Simulation summary

formula	space group	case	functional	result
Ti7VC2N6	P1, No. 1	neutral vacancy on the Ti sublattice (site 6 of 7), 32-site supercell, all Δμ = 0 relative to the elemental phases	r²SCAN	defect formation enthalpy ΔH_f 5.18 eV
ScTaCo2Bi2	Pmn2_1, No. 31	-	PBEsol	computed maximum gap around the Fermi energy 0.767 eV; computed energy gap between occupied and unoccupied states 0.767 eV
SrMgCu2Zn2	P-3m1, No. 164	-	TM	density of electronic states g(E) within roughly 0.2 eV on either side of the Fermi level 0.455 states/eV per atom
Co2Pt2NiAl	-	slab cut parallel to the (010) plane, thickness ≈ 7 Å, indices referred to the ordered cell, Fe substituted for the outermost Al	HISS	density of electronic states g(E) within roughly 0.2 eV on either side of the Fermi level 0.249 states/eV per atom; spin polarisation near the Fermi level -5.09 %; highest spin magnetic moment among all atomic sites 3.484 μ_B